Computed values

Q: What does r2SCAN give for Li on Ni's site in amorphous Ni55W45 (mean over sites) (remark: a learned potential made the glass)?
A: The QTAIM charge of Li is 0.81 e, the Bader volume of Li is 2.7 Å^3, the on-site magnetic moment of Li is 0 μ_B and the minimum interatomic distance to Li is 2.30 Å.

Q: What does r2SCAN give for Li migration by the interstitial mechanism in TiB2 in P6/mmm?
A: The Bader charge on Li at the saddle point is 0.74 e, the m_Li at the TS is 0 μ_B, the relaxation volume at the saddle point is 9.2 Å^3, the minimum Li-Ti distance at the transition state is 1.84 Å and the minimum Li-B distance at the transition state is 1.92 Å.

Q: What does r2SCAN give for a Li substitutional in Os in P6₃/mmc?
A: The q_Bader(Li) is 0.84 e, the atomic magnetic moment of lithium is 0 μ_B, the relaxation volume ΔV_rel is -1.6 Å^3 and the minimum Li-Os distance is 2.69 Å.

Q: What does r2SCAN give for interstitial Li in amorphous GeS₂ (charge state +1, ground-state site in each structural model, averaged over models) (remark: a learned potential made the glass; the guest binds to a flaw of the glass in some cells)?
A: The QTAIM charge of Li is 0.91 e and the total spin magnetic moment is 0.0 μ_B.